Calculated properties

non-crystalline In–Ga–Zn oxide with [In]:[Ga]:[Zn] = 1:1:2, O atom (of those within 4 Å) whose 1s level changes most at an O vacancy holding one H (charge +1) | LAK ΔSCF on r2SCAN geometries (remark: not checked against measurements; a learned potential made the glass; without the cell's charged background, about 0.2 eV higher per unit of positive charge; some sites include a lasting rearrangement of the glass) | O 1s XPS binding-energy shift from the element's average in the defect-free film (mean over the 5 sites with a bonding environment of 1 In, 1 Ga and 2 Zn) 0.39 eV
monoclinic (P21/c) Hf0.5Zr0.5O2 with Y on 3.12% of the cation sites and F on 1.56% of the anion sites, stress-free, one quasi-random Zr16Hf15YO63F cell | HSE06 (remark: not checked against measurements) | min(a$_{pc}$, b$_{pc}$, c$_{pc}$) 5.151 Å | intermediate pseudocubic lattice constant 5.192 Å | longest pseudocubic lattice parameter 5.323 Å
Ga$_2$O$_3$ in the amorphous phase, H atom (neighbours Ga at 1.64 Å (which has 4 O), Ga at 1.81 Å (4 O); nearest O at 2.35 and 2.36 Å) at an O vacancy with one H 2.6 Å away (charge -1; as H on metal; the missing O was bonded to 4 Ga; the metals nearest to the vacant site are Ga at 1.5 Å, Ga at 1.8 Å, Ga at 2.3 Å, Ga at 2.3 Å and Ga at 3.3 Å) | LAK on r2SCAN geometries (remark: such values missed their lab check, which had only other elements; a learned potential made the glass; metals trap two of the electrons) | nuclear quadrupole coupling constant C_Q of ²H 0.057 MHz | electric-field-gradient (EFG) asymmetry η 0.80
t-hafnium oxide, hafnium-site calcium (Ca$_{\mathrm{Hf}}$), Δμ$_i$ = 0 for all elements, relative to the elemental phases | HSE06 (remark: a hybrid suits this metal reservoir poorly; not checked against measurements) | ΔE$_f$(q = 0) with the Fermi energy at the VBM 5.94 eV
Bi/Re(0001) (single adatom) | RPBE (remark: the same calculation in r2SCAN+rVV10 missed its lab check on barriers) | surface migration energy by the hopping mechanism, easiest direction 0.107 eV
C on Ga's site with added H near the interface of Al2O3 on GaN(0001), 5.9 Å into the GaN from interface 1, the Ga face, (0001), of GaN against Al2O3 | r²SCAN (remark: one site in one model; not checked against measurements) | energy required to remove the H atom to a free neutral atom at fixed defect charge 0 3.44 eV | energy gain on capture of a neutral H atom from vacuum (Fermi level at the GaN conduction-band minimum, positive if exothermic) 3.25 eV
reaction Ir(Me-amd)(CO)2* → Ir(Me-amd)(CO)* + CO* on Ir(111) precovered with 7.4 Si per nm², 1.61 nm² cell, Me-amd: N,N'-dimethylacetamidinate | RPBE//rev-vdW-DF2 (remark: the barrier may be far too high, as the path may not begin at the reactant's lowest pose; it binds differently on the clean surface) | change in transition-state energy from the clean surface, with both energies relative to the gas 0.90 eV
gas-phase reaction Mo(cyclo[CH2CHCHCHCHCHCH])(CO)2 + Si(CH3)(OSiH3)3 → Mo(cyclo[CH2CHCHCHCHCHCH])(Si(OSiH3)3)(CH3)(CO)2, second reactant: a molecular model of a methyl; surface modeled: a low-k organosilicate | transition-state theory with Eckart tunneling on ωB97M-V//ωB97X-D3(BJ) (remark: not checked against measurements) | common logarithm of the limiting high-pressure reaction probability per collision at 100 °C -10.8 | common logarithm of the limiting high-pressure reaction probability per collision at 200 °C -10.3 | common logarithm of the limiting high-pressure reaction probability per collision at 300 °C -9.9 | common logarithm of the limiting high-pressure reaction probability per collision at 400 °C -9.6
polar orthorhombic (Pca21) ZrO2 with Si on 3.12% of the cation sites and Ti on 3.12% of the cation sites, stress-free, one quasi-random Zr30SiTiO64 cell, single domain, axis 1 the long one and 3 along the polarization as counted from fluorite | LDA (remark: not checked against measurements; the polar phase is strongly distorted) | stiffness coefficient C44 69 GPa | stiffness coefficient C55 51 GPa | stiffness coefficient C66 79 GPa
OH-terminated α-cristobalite SiO$_2$(101) with 4.9 single Si-OH groups per nm², band of the bend of OH bonded to Hf and Si (one mode per cell) at the reacting site after the step O-HfCl3* + HCOOH → O-HfCl2(O2CH)* + HCl (earlier: HfCl4 binds at O-H and loses Cl as HCl), 1.6 nm² supercell | r2SCAN+rVV10 (remark: such values missed their lab check in r2SCAN+rVV10; the product may have lower forms) | harmonic vibrational wavenumber ν̃ 1119 1/cm | harmonic vibrational frequency upon H-to-D isotopic substitution 865 1/cm
As$_2$Se$_3$ glass, reaction As-As + HF → As-F + H-As of one molecule with one As-As bond, d(As–As) = 2.55 Å, site selected for a low-lying TS, attacked As (2 Se + 1 As), leaving As (2 Se + 1 As, at 101° and 103° to the bond) | transition-state theory on r2SCAN+rVV10 (remark: not checked against measurements; a learned potential made the glass; other bonds change too; the highest of 3 saddles; no tunnelling or back reaction) | common logarithm of the preexponential factor A in s⁻¹ (T = 900 °C, zero-point contribution included) 12.0
decomposition of AlH(CH$_3$)$_2$* to Al(CH$_3$)$_2$* + H* over Al/Ir-terminated IrAl(110) in the presence of preadsorbed atomic fluorine (9.8 atoms/nm²), 1.02 nm² surface supercell | harmonic transition-state theory on rev-vdW-DF2 (remark: this method missed its lab check on clean surfaces' barriers; the surface itself rearranges; the layer rearranges into a higher form than its reference, and a lower one may exist; an adsorbed state may be short-lived; it may split as it lands; the layer has a lower arrangement that the search missed; the saddle has no imaginary mode on a rigid slab; the search may have missed a lower arrangement of the layer; may include a further rebuilding of the surface) | log10 of the forward rate constant in s⁻¹ at 200 °C 10.2 | log10 of the forward rate constant in s⁻¹ at 300 °C 10.7 | log10 of the forward rate constant in s⁻¹ at 400 °C 11.0
(CH3)2NNH2(ads) → CH3N(CH2)NH2(ads) + H(ads) on Ru(0001) at an O precoverage of 9.8 nm⁻², 1.02 nm² cell | harmonic transition-state theory on rev-vdW-DF2 (remark: this method missed its lab check on clean surfaces' barriers; any barrier to entering the layer is left out; may be too fast, as any rise to the separated fragments isn't counted) | log10 of the reactive uptake coefficient at 300 °C, excluding site blocking by the layer 0.0
NiCl$_2$* dissociation to NiCl* and Cl* on the Ni/Si-terminated NiSi(111) surface at a preadsorbed Ni coverage of 7.8 nm⁻², 1.16 nm² surface supercell | harmonic transition-state theory on optB88-vdW//rev-vdW-DF2 (remark: the same calculation in rev-vdW-DF2 missed its lab check on clean surfaces' barriers; it may split as it lands; the barrier may be too high, as the path starts above the reactants' lowest state; the saddle has no imaginary mode on a rigid slab) | log10 of the forward rate constant in s⁻¹ at 200 °C 10.3 | log10 of the forward rate constant in s⁻¹ at 300 °C 10.7 | log10 of the forward rate constant in s⁻¹ at 400 °C 11.0
bare Cu2O(111), C atom (bonded to O and Mo, and to O and 2 Cu of the surface) of intact adsorbed Mo(CO)6, coverage 0.81 per nm² | r2SCAN on r2SCAN+rVV10 geometries (remark: another termination may be more stable; the surface is metastable, as it has a lower form; partly dissociated, with a bond stretched by over 18%; includes a rearrangement of the slab; a bond of the surface opens; less sure, as electrons probably drifted into a level that the hole pulls down) | Bader charge on C in the core-hole state, including the charge of the hole 0.27 e | adsorbate Bader electron gain in the core-hole state (overstates charge transfer) 1.08
amorphous HfO$_2$ film on amorphous In$_3$GaZn$_2$O$_8$, O atom (bonded to 1 H at 0.97 Å and 2 Hf at 2.10 to 2.29 Å; bonded to the added H; 1.4 Å into the amorphous HfO2 from the interface) at an O vacancy with added 2 H (charge +4; 0.7 Å into the amorphous HfO2 from the interface) in a stack | HSE06 (remark: one small model of the interface; includes a wider rearrangement of the stack; the passivant doesn't stay bonded at the defect) | oxygen partial atomic charge (IAO scheme, ground state) -0.80 e
amorphous In-Zn-O with In:Zn = 1:3, Zn atom (bonded to 4 O; 3.10 Å from the defect) at interstitial H (charge -1; as H on metal; nearest metals Zn at 1.5 Å, Zn at 1.8 Å, Zn at 2.1 Å, Zn at 2.7 Å and Zn at 3.1 Å) | r²SCAN (remark: such values missed their lab check; a learned potential made the glass; usually not the lowest form at this charge) | C_Q (e²qQ/h) of ⁶⁷Zn 14.0 MHz | electric-field-gradient (EFG) asymmetry η 0.29
reaction 1/2 [CoCl2]2(g) + 22/3 SiH2Cl2(g) → CoSi2(s) + 2/3 SiCl4(g) + 14/3 SiHCl3(g) + 5 H2(g) | optB88-vdW//rev-vdW-DF2 (remark: this method missed its lab check, putting depositions too far uphill) | electronic energy of reaction -3.76 eV | Gibbs free energy of reaction at 200 °C and 1 bar partial pressure of each gas -4.55 eV | Gibbs free energy of reaction at 300 °C and 1 bar partial pressure of each gas -4.68 eV | Gibbs free energy of reaction at 400 °C and 1 bar partial pressure of each gas -4.81 eV
2H-molybdenum ditelluride, potassium interstitial defect (K$_{\mathrm{i}}$) | r2SCAN+rVV10 with HSE06 band edges (remark: a lower state may be missing) | highest stable defect charge state 1 e | q$_{min}$ (lowest stable charge state) 0.00 e
Hf$_2$Si$_2$O$_5$N$_2$ glass, reaction Si-N + HCl → Si-Cl + H-N of one molecule with one Si-N bond, on average for 3 bonds taken as representative | r2SCAN on r2SCAN+rVV10 geometries (remark: the same calculation in r2SCAN+rVV10 missed its lab check on reaction energies; a learned potential made the glass; the search is unsure in glasses with a metal; many such bonds gave no path; at some sites the attacked bond doesn't fully break) | ΔE$_{rxn}$ (vs. free molecule + empty glass, negative = favourable) 1.13 eV
the reaction MoBr4* + Si* → MoBr3* + SiBr* on Si-terminated hexagonal MoSi2(10-11) | r2SCAN+rVV10//rev-vdW-DF2 (remark: this method puts whole depositions too far uphill; the surface itself rearranges) | reaction energy at infinite separation of the adsorbed species -0.20 eV
surface reaction Al(CH$_3$CH(CH$_2$)CH$_3$)Cl(ads) → Al(CH$_3$CH(CH$_2$)CH$_3$)(ads) + Cl(ads) on RuAl(110) with Al/Ru termination | RPBE//rev-vdW-DF2 (remark: this method puts whole depositions too far uphill) | reaction energy at infinite separation of the adsorbed species -0.13 eV
the gas-phase ligand exchange ReF6 + AlH3 → ReHF5 + AlH2F | transition-state theory with Eckart tunneling on ωB97M-V//ωB97X-D3(BJ) (remark: not checked against measurements; overstated, as the saddle lies below the reactants; strong spin-orbit coupling is left out) | common logarithm of the limiting high-pressure reaction probability per collision at 100 °C -4.1 | common logarithm of the limiting high-pressure reaction probability per collision at 200 °C -4.1 | common logarithm of the limiting high-pressure reaction probability per collision at 300 °C -4.1 | common logarithm of the limiting high-pressure reaction probability per collision at 400 °C -4.1
aqueous conversion of [CuBr2(H2O)3] (square pyramidal, doublet) to [CuBr2(H2O)4] (octahedral, doublet), atom balance closed with H2O(liq) | PBE0-D3(BJ)/SMD//B3LYP-D4 with no outer waters (remark: not checked against measurements) | standard free energy change ΔG° at 25 °C 13.6 kJ mol⁻¹